DFT results

Compound  Space group  Case  Method  Energy of substitution [eV]
Nb2AlC MAX phase  P63/mmc  Sb substituting for Nb, 1 in 16  HSE  5.3